Calculated properties

Nb-Mo compound Nb3Mo13 [Amm2, #38], at p = 10 GPa / HISS / density of electronic states g(E) within roughly 0.4 eV on either side of the Fermi level 0.398 states/eV per atom